Calculations on δ-yttrium dihydride [#225] (r2SCAN-relaxed structure) with LAK + Boltzmann transport with a constant mean free path (remark: the same calculation in r2SCAN missed its lab check) yield a Hall carrier concentration nH at 295 K (from the magnitude of the mean RH) of 48.5 ×10²² cm⁻³ and a μH/λ at 295 K (mean free path λ in nm) of 0.0855 cm2/V·s.
With HSE06 + Boltzmann transport with a constant mean free path, we obtain for tetragonal BaAl2Si2 (barium aluminum silicide) [#139] (r2SCAN-relaxed structure) (remark: the same calculation in r2SCAN missed its lab check) a Hall carrier concentration nH at 295 K (from the magnitude of the mean RH) of 0.557 ×10²² cm⁻³ and a μH/λ at 295 K (mean free path λ in nm) of 2.56 cm2/V·s.
With HSE06 + Boltzmann transport with a constant mean free path, we obtain for A15 triniobium aluminide [#223] (r2SCAN-relaxed structure) (remark: the same calculation in r2SCAN missed its lab check; the lattice has imaginary phonons at 295 K in one or more functionals) a Hall carrier concentration nH at 295 K (from the magnitude of the mean RH) of 4.70 ×10²² cm⁻³ and a μH/λ at 295 K (mean free path λ in nm) of 1.77 cm2/V·s.
With r²SCAN + Boltzmann transport with a constant mean free path, we obtain for α-molybdenum digermanide (r²SCAN geometry, b < a < c setting) (remark: this method missed its lab check; the bands' parts of the mean Hall coefficient nearly cancel, so unequal scattering could change even its sign) a Hall carrier concentration nH at 295 K (from the magnitude of the mean RH) of 0.738 ×10²² cm⁻³ and a μH/λ at 295 K (mean free path λ in nm) of 0.864 cm2/V·s.
With PBEsol + Boltzmann transport with a constant mean free path, we obtain for cubic La-Pd-Zn compound La6Pd13Zn4 [#229] (r2SCAN-relaxed structure) (remark: the same calculation in r2SCAN missed its lab check) a Hall carrier concentration nH at 295 K (from the magnitude of the mean RH) of 1.57 ×10²² cm⁻³ and a μH/λ at 295 K (mean free path λ in nm) of 1.40 cm2/V·s.
With HSE06 + Boltzmann transport with a constant mean free path, we obtain for Mg3In [P63/mmc] (r2SCAN structure) (remark: the same calculation in r2SCAN missed its lab check; the mean Hall coefficient's sign depends on the scattering that is assumed) a Hall carrier concentration nH at 295 K (from the magnitude of the mean RH) of 3.54 ×10²² cm⁻³ and a μH/λ at 295 K (mean free path λ in nm) of 1.70 cm2/V·s.
With PBEsol + Boltzmann transport with a constant mean free path, we obtain for hexagonal La-Rh compound LaRh3 [#194] (r2SCAN-relaxed structure) (remark: the same calculation in r2SCAN missed its lab check) a Hall carrier concentration nH at 295 K (from the magnitude of the mean RH) of 8.37 ×10²² cm⁻³ and a μH/λ at 295 K (mean free path λ in nm) of 0.560 cm2/V·s.
With r²SCAN + Boltzmann transport with a constant mean free path, we obtain for SrPt2Cd4 [P42/mnm] (r2SCAN structure) (remark: this method missed its lab check; the bands' parts of the mean Hall coefficient nearly cancel, so unequal scattering could change even its sign) a Hall carrier concentration nH at 295 K (from the magnitude of the mean RH) of 19.1 ×10²² cm⁻³ and a μH/λ at 295 K (mean free path λ in nm) of 0.216 cm2/V·s.
Calculations on LaAg2In [Fm-3m] (r2SCAN structure) with r²SCAN+SOC + Boltzmann transport with a constant mean free path (remark: the same calculation in r2SCAN missed its lab check; the lattice has imaginary phonons at 295 K in one or more functionals) yield a Hall carrier concentration nH at 295 K (from the magnitude of the mean RH) of 1.89 ×10²² cm⁻³ and a μH/λ at 295 K (mean free path λ in nm) of 1.74 cm2/V·s.
With r²SCAN + Boltzmann transport with a constant mean free path, we obtain for Y3Zn11 [Immm] (r2SCAN structure, axes a < b < c) (remark: this method missed its lab check) a Hall carrier concentration nH at 295 K (from the magnitude of the mean RH) of 3.72 ×10²² cm⁻³ and a μH/λ at 295 K (mean free path λ in nm) of 1.05 cm2/V·s.
Calculations on hexagonal ScRuP (scandium ruthenium phosphide) [#189] (r2SCAN-relaxed structure) with HSE06 + Boltzmann transport with a constant mean free path (remark: the same calculation in r2SCAN missed its lab check; so anisotropic that a polycrystal's value can lie far from the mean) yield a Hall carrier concentration nH at 295 K (from the magnitude of the mean RH) of 0.508 ×10²² cm⁻³ and a μH/λ at 295 K (mean free path λ in nm) of 6.67 cm2/V·s.
Calculations on orthorhombic TiIrSi (titanium iridium silicide) [#62] (r²SCAN geometry, b < a < c setting) with LAK + Boltzmann transport with a constant mean free path (remark: the same calculation in r2SCAN missed its lab check) yield a Hall carrier concentration nH at 295 K (from the magnitude of the mean RH) of 11.8 ×10²² cm⁻³ and a μH/λ at 295 K (mean free path λ in nm) of 0.295 cm2/V·s.
With LAK + Boltzmann transport with a constant mean free path, we obtain for tetragonal BaCu6As2 (barium copper arsenide) [#123] (r2SCAN-relaxed structure) (remark: the same calculation in r2SCAN missed its lab check) a Hall carrier concentration nH at 295 K (from the magnitude of the mean RH) of 1.84 ×10²² cm⁻³ and a μH/λ at 295 K (mean free path λ in nm) of 1.87 cm2/V·s.
Calculations on Ca7Tl3N2 [Cmmm] (r2SCAN structure, axes c < a < b) with PBEsol + Boltzmann transport with a constant mean free path (remark: the same calculation in r2SCAN missed its lab check; may not be converged; so anisotropic that a polycrystal's value can lie far from the mean) yield a Hall carrier concentration nH at 295 K (from the magnitude of the mean RH) of 1.26 ×10²² cm⁻³ and a μH/λ at 295 K (mean free path λ in nm) of 2.14 cm2/V·s.
With LAK + Boltzmann transport with a constant mean free path, we obtain for Lu3Ge4 [Cmcm] (r2SCAN structure, axes a < b < c) (remark: the same calculation in r2SCAN missed its lab check) a Hall carrier concentration nH at 295 K (from the magnitude of the mean RH) of 1.05 ×10²² cm⁻³ and a μH/λ at 295 K (mean free path λ in nm) of 2.25 cm2/V·s.
With LAK + Boltzmann transport with a constant mean free path, we obtain for NiPdAs [P-62m] (r2SCAN structure) (remark: the same calculation in r2SCAN missed its lab check) a Hall carrier concentration nH at 295 K (from the magnitude of the mean RH) of 40.7 ×10²² cm⁻³ and a μH/λ at 295 K (mean free path λ in nm) of 0.116 cm2/V·s.
Calculations on MgPt5P [P4/mmm] (r2SCAN structure) with LAK + Boltzmann transport with a constant mean free path (remark: the same calculation in r2SCAN missed its lab check) yield a Hall carrier concentration nH at 295 K (from the magnitude of the mean RH) of 1.47 ×10²² cm⁻³ and a μH/λ at 295 K (mean free path λ in nm) of 2.79 cm2/V·s.
With r²SCAN + Boltzmann transport with a constant mean free path, we obtain for alpha-yttrium dicarbide (r2SCAN-relaxed structure) (remark: this method missed its lab check) a Hall carrier concentration nH at 295 K (from the magnitude of the mean RH) of 2.47 ×10²² cm⁻³ and a μH/λ at 295 K (mean free path λ in nm) of 2.37 cm2/V·s.
Calculations on Ti3AuH3 [Pm-3n] (r2SCAN structure) with PBEsol + Boltzmann transport with a constant mean free path (remark: the same calculation in r2SCAN missed its lab check) yield a Hall carrier concentration nH at 295 K (from the magnitude of the mean RH) of 2.06 ×10²² cm⁻³ and a μH/λ at 295 K (mean free path λ in nm) of 2.03 cm2/V·s.
Calculations on Nb2B3 [Cmcm] (r2SCAN structure, axes c < a < b) with HSE06 + Boltzmann transport with a constant mean free path (remark: the same calculation in r2SCAN missed its lab check) yield a Hall carrier concentration nH at 295 K (from the magnitude of the mean RH) of 12.6 ×10²² cm⁻³ and a μH/λ at 295 K (mean free path λ in nm) of 0.451 cm2/V·s.
Calculations on tetragonal Nb-Rh compound NbRh [#123] (r2SCAN-relaxed structure) with r²SCAN+SOC + Boltzmann transport with a constant mean free path (remark: the same calculation in r2SCAN missed its lab check; the lattice has imaginary phonons at 295 K in one or more functionals) yield a Hall carrier concentration nH at 295 K (from the magnitude of the mean RH) of 8.59 ×10²² cm⁻³ and a μH/λ at 295 K (mean free path λ in nm) of 1.25 cm2/V·s.
With LAK + Boltzmann transport with a constant mean free path, we obtain for rhombohedral Zr-Pd compound Zr3Pd4 [#148] (r2SCAN-relaxed structure) (remark: the same calculation in r2SCAN missed its lab check) a Hall carrier concentration nH at 295 K (from the magnitude of the mean RH) of 1.47 ×10²² cm⁻³ and a μH/λ at 295 K (mean free path λ in nm) of 2.00 cm2/V·s.
Calculations on monoclinic cobalt monogermanide (structure optimized with r2SCAN, axes chosen so that a > c > b) with r²SCAN + Boltzmann transport with a constant mean free path (remark: this method missed its lab check; so anisotropic that a polycrystal's value can lie far from the mean) yield a Hall carrier concentration nH at 295 K (from the magnitude of the mean RH) of 11.4 ×10²² cm⁻³ and a μH/λ at 295 K (mean free path λ in nm) of 0.454 cm2/V·s.
Calculations on NaPb3 [Pm-3m] (r2SCAN structure) with HSE06 + Boltzmann transport with a constant mean free path (remark: the same calculation in r2SCAN missed its lab check) yield a Hall carrier concentration nH at 295 K (from the magnitude of the mean RH) of 6.67 ×10²² cm⁻³ and a μH/λ at 295 K (mean free path λ in nm) of 0.930 cm2/V·s.